Computed values

## Y5S7 [C2/m], r2SCAN structure, axes b < c < a
r2SCAN + spin-orbit coupling results
mean Fermi velocity: 6.03 ×10⁵ m/s

## 3R-Ta2CS2 [R-3m], r2SCAN structure
HSE06 results
remark: without dispersion, so weakly bound layers or chains may lie too far apart
mean Fermi velocity: 7.60 ×10⁵ m/s

## Al2Ti [Cmmm], r2SCAN structure, axes a < c < b
HSE06 results
mean Fermi velocity: 6.43 ×10⁵ m/s

## Zr5CuSb3 [P63/mcm], r2SCAN structure
PBEsol results
mean Fermi velocity: 3.75 ×10⁵ m/s

## Mo2OsB2 [Pnnm], r2SCAN structure, axes c < a < b
r2SCAN + spin-orbit coupling results
mean Fermi velocity: 3.20 ×10⁵ m/s

## YPd2Ga [Pnma], r2SCAN structure, axes c < b < a
r2SCAN results
mean Fermi velocity: 4.29 ×10⁵ m/s

## BaCu6As2 [P4/mmm], r2SCAN structure
LAK results
mean Fermi velocity: 7.10 ×10⁵ m/s

## Pd5TlAs [P4/mmm], r2SCAN structure
r2SCAN results
mean Fermi velocity: 6.98 ×10⁵ m/s

## La2CuGe6 [Amm2], r2SCAN structure, axes b < a < c
r2SCAN + spin-orbit coupling results
mean Fermi velocity: 6.94 ×10⁵ m/s

## LaNiBN [P4/nmm], r2SCAN structure
r2SCAN results
mean Fermi velocity: 5.31 ×10⁵ m/s

## LiGe [I4_1/a], r2SCAN structure
r2SCAN results
remark: its Fermi surface is small, so slight doping could change this greatly
mean Fermi velocity: 4.25 ×10⁵ m/s

## MgCu2-type SrAl2 [Fd-3m], r2SCAN structure
PBEsol results
mean Fermi velocity: 7.15 ×10⁵ m/s

## YMgTl [P-62m], r2SCAN structure
r2SCAN + spin-orbit coupling results
mean Fermi velocity: 3.88 ×10⁵ m/s

## alpha-ThSi2-type LaGe2 [I41/amd], r2SCAN structure
LAK results
mean Fermi velocity: 7.39 ×10⁵ m/s

## Sr3Au2 [R-3], r2SCAN structure
HSE06 results
mean Fermi velocity: 4.53 ×10⁵ m/s

## SrPdTl2 [Cmcm], r2SCAN structure, axes a < c < b
r2SCAN + spin-orbit coupling results
mean Fermi velocity: 5.98 ×10⁵ m/s

## AuPb3 [I-42m], r2SCAN structure
PBEsol results
mean Fermi velocity: 6.10 ×10⁵ m/s

## bismuth iridate [Fd-3m], r2SCAN structure
r2SCAN + spin-orbit coupling results
mean Fermi velocity: 2.48 ×10⁵ m/s

## alpha-MgPd3, r2SCAN structure
LAK results
mean Fermi velocity: 5.33 ×10⁵ m/s

## W2OsB2 [Pnnm], r2SCAN structure, axes c < a < b
r2SCAN + spin-orbit coupling results
mean Fermi velocity: 3.47 ×10⁵ m/s

## NbNiP [Pnma], r2SCAN structure, axes b < a < c
r2SCAN + spin-orbit coupling results
mean Fermi velocity: 3.99 ×10⁵ m/s

## CoPdP [P4/nmm], r2SCAN structure
LAK results
mean Fermi velocity: 4.23 ×10⁵ m/s

## alpha-zirconium monosilicide [Pnma], r2SCAN structure, axes b < c < a
LAK results
mean Fermi velocity: 5.30 ×10⁵ m/s

## calcium diantimonide [P2_1/m], r2SCAN structure, axes b < a < c
PBEsol results
remark: without dispersion, so weakly bound layers or chains may lie too far apart
mean Fermi velocity: 5.82 ×10⁵ m/s

## BaAg [Pnma], r2SCAN structure, axes b < c < a
PBEsol results
mean Fermi velocity: 3.90 ×10⁵ m/s

## Heusler Cu2TiAl, r2SCAN structure
r2SCAN results
mean Fermi velocity: 5.51 ×10⁵ m/s

## LiHg3 [P6_3/mmc], r2SCAN structure
PBEsol results
mean Fermi velocity: 11.2 ×10⁵ m/s

## YPdGa2 [Cmcm], r2SCAN structure, axes a < c < b
r2SCAN + spin-orbit coupling results
mean Fermi velocity: 6.23 ×10⁵ m/s

## CaGa [Cmcm], r2SCAN structure, axes a < c < b
HSE06 results
remark: the lattice has imaginary phonons at 295 K in one or more functionals
mean Fermi velocity: 7.80 ×10⁵ m/s

## YNiSi3 [Cmmm], r2SCAN structure, axes a < c < b
HSE06 results
mean Fermi velocity: 8.58 ×10⁵ m/s

## TiAl3-type HfGa3, r2SCAN structure
HSE06 results
mean Fermi velocity: 10.5 ×10⁵ m/s

## LuPd2Si2 [I4/mmm], r2SCAN structure
r2SCAN results
mean Fermi velocity: 7.08 ×10⁵ m/s